Simulation summary

When a Cr_Hf center in monoclinic HfO2 (P2_1/c) is calculated with HSE06 hybrid DFT, the distance between Cr and its nearest neighbor O in the +2 charge state is 1.62 Å, the Cr dopant offset from the lattice site at q = +2 is 0.25 Å, the distance between Cr and its nearest neighbor O in the +1 charge state is 1.63 Å, the Cr dopant offset from the lattice site at q = +1 is 0.28 Å, the distance between Cr and its nearest neighbor O in the 0 charge state is 1.79 Å and the Cr dopant offset from the lattice site at q = 0 is 0.27 Å.